gaseous BCl2(NH2), name: aminodichloroborane
functional: ωB97M-V//ωB97X-D3(BJ)
vertical IE: 10.98 eV

bond-breaking step that turns adsorbed AlH3F into adsorbed AlH3 plus fluorine adatom on Al/Ir-terminated IrAl(110)
functional: harmonic transition-state theory on optB88-vdW//rev-vdW-DF2
remark: the same calculation in rev-vdW-DF2 missed its lab check on barriers; a bond is so stretched that an adsorbate may be little more than its pieces
log10 k_b (s⁻¹ per site, unit coverages) at 300 °C: 10.7

amorphous SiO2 with 4.1 OH/nm², trichloro(cyclopentadienyl)hafnium adsorbed, 1.45 nm² cell
functional: transition-state theory on r2SCAN+rVV10
remark: not checked against measurements; one patch of a glass that a learned potential made; the slab has a lower form
Arrhenius activation energy of molecular desorption at 250 °C: 1.01 eV
log10 of the desorption prefactor of the molecularly adsorbed species in s⁻¹ at 250 °C: 19.0
log10 of the rate constant for non-dissociative desorption in s⁻¹ at 150 °C: 6.9
log10 of the rate constant for non-dissociative desorption in s⁻¹ at 250 °C: 9.2
log10 of the rate constant for non-dissociative desorption in s⁻¹ at 350 °C: 10.8
log10 of the rate constant for non-dissociative desorption in s⁻¹ at 450 °C: 11.9

aqueous Sc-N scission with HF2⁻ as the etching species (Sc(OH)2(H2O)-NHSc(OH)2(H2O) cluster for ScN), 3 further explicit waters, etchant at 1 mol/L, a path on which the metal first binds the new group
functional: LC-ωPBE-D3(BJ)/SMD//B3LYP-D4
remark: this method missed its lab check; includes the metal's uptake of water; the metal may hold too few waters; forms with a further bridge, which can be much lower, were left out
Gibbs free energy of association of the separated reactants into the reactant complex at 25 °C: -66.2 kJ mol⁻¹
ΔG‡(TS1) vs. separated reactants (Sc–F formation, 25 °C): -43.2 kJ mol⁻¹
relative free energy ΔG of IM1 at 25 °C (bond still intact, new ligand other than water at the metal centre, separated reactants taken as zero): -97.0 kJ mol⁻¹
ΔG‡(TS2) with respect to the separated reactants for Sc–F bond formation at 25 °C: -55.1 kJ mol⁻¹
free energy of intermediate 2, with the bond unbroken and a new non-aqua ligand on the metal centre, relative to the isolated reactants at 25 °C: -116.0 kJ mol⁻¹
G_rel of the 3rd TS (Sc–N bond scission with H transfer, T = 25 °C, zero at isolated reactants): -65.9 kJ mol⁻¹

near-interface O vacancy in SiO2/Si3N4, 1.4 Å into the amorphous SiO2 from interface 2, at a site bonded to 2 Si, Fermi level at the VBM of amorphous Si3N4, against O2 molecules
functional: DFT-HSE06
remark: one site in one model; the defect moves or rebonds away from this site; not checked against measurements
defect formation energy E_f for q = 0: 5.65 eV

CrB-type tantalum monoboride, r2SCAN structure, axes c < a < b
functional: DFT-PBEsol
ballistic conductance per unit area across the (001) plane: 0.570 ×10¹⁵ S/m²
ballistic conductance per unit area across the (100) plane: 0.455 ×10¹⁵ S/m²
ballistic conductance per unit area across the (010) plane: 0.563 ×10¹⁵ S/m²
ballistic conductance per unit area across the (110) plane: 0.472 ×10¹⁵ S/m²
ballistic conductance per unit area across the (101) plane: 0.497 ×10¹⁵ S/m²
ballistic conductance per unit area across the (011) plane: 0.571 ×10¹⁵ S/m²

Si (silicon) in Fd-3m, Ti_Si at the extrinsic Frank partial, Burgers vector 1/3⟨111⟩, line along ⟨110⟩, fault plane (111), core structure: 5/7 ring, with every atom fourfold, one defect per 15.4 Å of line
functional: HSE06 on r2SCAN geometries
remark: not checked against measurements
most stable charge state at the dislocation core with the Fermi level at mid-gap: 0.00 e
most stable charge state in the bulk with the Fermi level at mid-gap: 0.00 e
charge transition level ε(0/-1) in the bulk, relative to the VBM: 0.96 eV

amorphous In-Ga-Zn oxide (In:Ga:Zn = 2:3:1), O atom (of a hydroxyl; neighbours Ga at 2.05 Å (which has 5 O), Ga at 2.09 Å (6 O), In at 2.38 Å (5 O); H at 0.969 Å; 0.97 Å from the defect) at interstitial H (charge -1; as a hydroxyl; nearest metals Ga at 2.3 Å, Ga at 2.4 Å, Ga at 2.5 Å, In at 2.5 Å and In at 2.8 Å)
functional: DFT-r2SCAN
remark: not checked against measurements; a learned potential made the glass; it may ionize in a larger cell; metals trap two of the electrons, and in HSE06 such forms are almost never as stable as charge +1; without the cell's charged background, about 0.2 eV higher per unit of positive charge; with the core hole its sign may differ
initial-state O 1s core-level shift (CLS) from the mean O binding energy in the defect-free film: 0.08 eV
ΔE_B(O 1s, initial state) with respect to the same site in the defect-free cell: 0.41 eV

two-layer PtS2 with antiparallel alignment and atomic planes ordered AbC AcB from bottom to top, sites lettered from the bottom, anions in capitals, in an applied vertical field D/ε0, positive upward, atoms held fixed, steps are vacuum above minus below, without the applied field's own drop
functional: r2SCAN+rVV10
remark: not checked against measurements
electrostatic potential step at D/ε_0 = -2 V/nm: -1728.1 mV
electrostatic potential step at D/ε_0 = -1 V/nm: -816.0 mV
electrostatic potential step at D/ε_0 = -0.4 V/nm: -269.0 mV
electrostatic potential step at D/ε_0 = 0 V/nm: 95.7 mV
electrostatic potential step at D/ε_0 = 0.4 V/nm: 460.3 mV
electrostatic potential step at D/ε_0 = 1 V/nm: 1007.3 mV

Si–N bond cleavage by HF together with H3O⁺ in the silicon nitride cluster model Si(NHSiH3)F2-NHSiH3 in aqueous solution, 3 further explicit waters, etchant at 1 mol/L, its parts already together, associative path
functional: LC-ωPBE-D3(BJ)/SMD//B3LYP-D4
remark: this method missed its lab check; the change with temperature is unreliable; ωB97M-V's Si-N barriers are far below those from measured etch rates
log10 k (Eyring, per bond, k in s⁻¹, 80 °C, 1 M preassociated etchant): 4.7

(0001) surface of β-Si3N4 bearing 6.0 OH and 6.0 NH per nm², recoil ejection of N from the surface, kick along the outward normal to the N atom, which has 3 N-Si bonds to the surface and lies 1.18 Å below the highest atom, 1.50 nm² cell at 0 K
functional: DFT-r2SCAN
remark: not checked against measurements
energy cost of removing a neutral nitrogen atom with all atomic positions fixed: 11.67 eV

NiAl (nickel monoaluminide) in Pm-3m, free-standing [100] NW (diameter 2.14 nm), 88 atoms per repeat, as Al44Ni44, 300 K, current along the wire
functional: DFT-r2SCAN
remark: not checked against measurements; the k-mesh may miscount a channel
ballistic conductance: 39.6 G₀
Sharvin conductance per unit area: 0.851 ×10¹⁵ S/m²
ballistic conductance per area normalized to the bulk value: 0.861
relative conductivity σ/σ_bulk (constant-τ approximation, same τ for both): 0.561